## chd adsorbed on Ru(0001) precovered with 1.3 dmbd per nm², 1.59 nm² cell, chd: 1,3-cyclohexadiene, dmbd: 2,3-dimethylbutadiene
rev-vdW-DF2 results
shortest C–Ru bond length between adsorbate and surface: 2.16 Å
shortest H–Ru bond length between adsorbate and surface: 1.92 Å
longest carbon-carbon bond length in the adsorbate: 1.53 Å
internal C-H bond length of the adsorbate: 1.15 Å

## amorphous indium-zinc oxide (1:1 In:Zn), In atom (bonded to 5 O; 2.84 Å from the defect) at interstitial H (charge +1; as a hydroxyl; nearest metals In at 2.6 Å, In at 2.7 Å, In at 2.7 Å, In at 2.8 Å and In at 2.9 Å)
LAK on r2SCAN geometries results
remark: such values missed their lab check, which had only other elements; a learned potential made the glass
C_Q (e²qQ/h) of ¹¹⁵In: -240 MHz

## ZB GaAs, complex formed by an As-on-Ga antisite and a Ga vacancy, charge 0, spin 1/2, about C1 symmetry, nucleus: As with 4 Ga at 2.45 to 2.47 Å, 4.05 Å from the atom with the most spin
r2SCAN on HSE06 geometries results
remark: probably depends on the cell's size
local spin population from Voronoi analysis: 0.040 electrons

## adsorbed Al(C$_{2}$H$_{5}$)$_{3}$ splitting into adsorbed Al(C$_{2}$H$_{5}$)$_{2}$ and adsorbed C$_{2}$H$_{5}$ on the Al-terminated (110) facet of Al$_{3}$Ti, precovered with 2.9 CH$_{3}$CH(CH$_{3}$)O nm⁻², 1.4 nm² cell
RPBE//rev-vdW-DF2 results
remark: the layer rearranges into a lower form than its reference; any barrier to entering the layer is left out
saddle-point energy with respect to the gaseous reactant: 1.51 eV

## Ba- and Ta-codoped o-Hf$_{0.5}$Zr$_{0.5}$O$_{2}$ (Pca2₁), Ba at 3.12% and Ta at 6.25% of the cation sublattice, stress-free, one quasi-random Zr15Hf14Ta2BaO64 cell, uniform polarization reversal with the polar and spacer layers swapping roles
r2SCAN+rVV10 results
mean anion displacement relative to the cations: 0.580 Å
mean effective charge of an anion over its switching displacement: -1.96 e

## monoclinic ZrO2 in P21/c, Mg on Zr's site next to a vacancy of O, charge -1, spin 1/2, on the O site with 3 Zr at a mean 2.09 Å, about C1 symmetry, nucleus: Zr with 7 O at 2.06 to 2.27 Å, 3.4 Å from the atom with the most spin
PBEsol on HSE06 geometries results
remark: hardly checked against measurements for such a metal; much of the isotropic part may be the PAW potential's error; the isotropic part is numerically unsure by about 3 MHz; the orbital term is left out, and may be large; the isotropic part lacks core polarization
isotropic component of the ⁹¹Zr hyperfine tensor: -9.19 MHz

## Ge(100) slab with I surface coverage of 7.8 atoms per square nanometre, built from the bare p(2×2) surface with buckled dimers, reaction HI(g) → I(surface) + 1/2 H2(g), 1.28 nm² cell
rev-vdW-DF2//r2SCAN+rVV10 results
remark: r2SCAN+rVV10 missed its lab check on metals; a rebuilt layer, which a real surface needn't reach
average reaction energy from zero to this coverage: -1.15 eV

## a-InGaZnO (In:Ga:Zn = 3:1:1), O atom (bonded to 1 In and 3 Ga; 2.52 Å from the defect) at an O vacancy (charge 0; the missing O was bonded to 1 In and 2 Ga; nearest metals In at 1.4 Å, Ga at 1.8 Å, Ga at 2.3 Å, In at 3.5 Å and In at 3.5 Å)
HSE06 on r2SCAN geometries results
remark: such values missed their lab check; a learned potential made the glass; it may ionize in a larger cell; the sign means little, as η is near 1
¹⁷O quadrupole coupling constant (C_Q): 2.46 MHz

## SiO2 on 4H-SiC(1-100), C vacancy (charge 0; 5.6 Å into the 4H-SiC from the interface; nearest its centre are Si at 1.8 Å, Si at 1.8 Å and Si at 1.8 Å) in a stack
PBEsol on HSE06 geometries results
remark: atoms' shifts narrowly missed their lab check; one small model of the interface
change in C 1s binding energy on introducing the defect (initial-state model, 2-atom average at 3.0 Å from the defect centre): 0.18 eV
initial-state contribution to the defect-induced C 1s binding-energy shift ΔE$_{B}$ of an individual atom 3.1 Å from the defect center (algebraically 3rd highest of 3 distinct shifts at that distance): -0.14 eV
defect-caused initial-state shift of the C 1s binding energy averaged over the 3 atoms 3.1 Å from the defect's center that form the 2nd highest-valued of 3 sorts there: -0.03 eV
defect-induced C 1s core-level binding energy shift (initial-state approximation, single atom at 3.1 Å from the defect centre, highest-valued of 3 groups there): 0.05 eV
change in C 1s binding energy on introducing the defect (initial-state model, 2-atom average at 3.2 Å from the defect centre): -0.14 eV
change in initial-state Si 2p binding energy caused by the defect at one atom 3.5 Å from its centre: -0.05 eV

## gaseous Ti(OMe)4(NHMe2), name: (dimethylamine)tetramethoxotitanium
ωB97X-D3(BJ) results
widest O–Ti–O angle: 121 deg

## a-InGaZnO (In:Ga:Zn = 1:4:1), O atom (bonded to 1 In and 2 Ga; 3.88 Å from the defect) at interstitial H (charge -1; as a hydroxyl; nearest metals Ga at 2.5 Å, In at 2.7 Å, In at 2.8 Å, In at 3.2 Å and Ga at 3.2 Å)
r2SCAN results
remark: not checked against measurements; a learned potential made the glass; metals trap two of the electrons, and in HSE06 such forms are almost never as stable as charge +1; without the cell's charged background, about 0.2 eV higher per unit of positive charge; with the core hole its sign may differ
initial-state O 1s core-level binding energy shift relative to the O average in the defect-free film: -0.10 eV
initial-state chemical shift of the O 1s XPS binding energy from the same atom's defect-free value: -0.20 eV

## α-quartz SiO$_{2}$ in P3$_{2}$21, #154, complex formed by an As dopant on a Si site and a C dopant on an O site, net spin 2 μB at charge +3 and 1 μB at charge +2, in a metastable form at charge +2
DD-r2SCAN results
remark: it has rearranged away from the named sites; one charge is never the lowest (negative U); the same atoms are lower as another defect; the spin is unsure; the pair isn't bound at some charges; an unsure charge correction; such values missed their lab check
E$_{em}$ for electron capture at q = +3 (vertical, if radiative): 6.11 eV
vertical defect-to-conduction-band transition energy, initial charge +2: 9.48 eV
vertical emission energy for recombination of a valence band hole with the defect in charge state +2: 1.10 eV
E$_{opt}$ (vertical), hole photoionization to the valence band from charge +3: 4.47 eV

## HfO$_{2}$ in Pca2$_{1}$, #29, complex formed by a Sc dopant on a Hf site and H at an interstitial site, charge -1, spin 1/2, about C1 symmetry, nucleus: O with 4 Hf at 2.11 to 2.27 Å, 2.7 Å from the atom with the most spin
r2SCAN on HSE06 geometries results
remark: this charge is never the stable one; the electron may be partly the host's own; in a test radical the isotropic part was over 25% off the all-electron value
isotropic part of the ¹⁷O hyperfine tensor: -27.3 MHz
anisotropic ¹⁷O hyperfine coupling constant b (A∥ = a + 2b): -8.26 MHz

## NbN in P$\bar{6}$m2, #187, vacancy-mediated migration of Zn, on N's site, paired with a vacancy of N
PBEsol on r2SCAN geometries results
remark: not checked against measurements
vacancy–solute binding energy, positive for attraction: 0.58 eV

## the aqueous half-reaction [TiF3(OH)(H2O)2] + e⁻ ⇌ [TiF3(OH)(H2O)2]⁻
ωB97M-V/SMD//B3LYP-D4 with no outer waters and a literature proton hydration energy results
remark: this method missed its lab check; the method's mean absolute error on like measurements is 0.49 V
standard potential E° vs. SHE: -0.55 V

## amorphous gallium-zinc oxide (2:1 Ga:Zn), Zn atom (bonded to 4 O; to 3 O without the defect; 3.92 Å from the defect) at interstitial H (charge +1; as a hydroxyl; nearest metals Ga at 2.4 Å, Zn at 2.5 Å, Ga at 2.6 Å, Ga at 3.0 Å and Ga at 3.1 Å)
HSE06 on r2SCAN geometries results
remark: such values missed their lab check; a learned potential made the glass
⁶⁷Zn quadrupole coupling constant (C_Q): 15.0 MHz